DFT results

Task: estimate the DFT-r2SCAN result for B19 VPt.
Answer: first-shell V bond distance (max.) 2.783 angstrom

Q: What does DFT-r2SCAN give for V3CP (space group Cmcm) (+1% biaxial strain in the (001) plane)?
A: The first-shell V bond distance (max.) is 2.084 angstrom and the ε⊥ (normal to the (001) plane) is -0.802 %.